DFT-r2SCAN predicts that the (211) surface of melilite-type Y2Be2GeO7 (remark: may be polar) has a surface energy of 1.53 J/m².
DFT-r2SCAN gives the (011) surface of orthorhombic CsB3O5 [P2_12_12_1, No. 19] a surface energy of 0.47 J/m².
DFT-r2SCAN gives the (2-1-13) surface of rhombohedral SrBiO3 [R3, No. 146] (remark: may be polar) a surface energy of 0.76 J/m².
r2SCAN+rVV10 gives the (121) surface of tetragonal CuAuInGaSe4 [I-4, No. 82] a surface energy of 0.50 J/m².
DFT-PBEsol predicts that the (100) surface of Ti4N5 [I4/m] has a surface energy of 1.54 J/m².
DFT-PBEsol predicts that the (001) surface of orthorhombic Hf2CuN [Cmcm, No. 63] has a surface energy of 1.95 J/m².
DFT-r2SCAN predicts that the (011) surface of V20FeSi4C7 [Cmm2] has a surface energy of 2.72 J/m².
DFT-r2SCAN gives the (001) surface of tetragonal YAgSb2 [P4/nmm, No. 129] a surface energy of 0.70 J/m².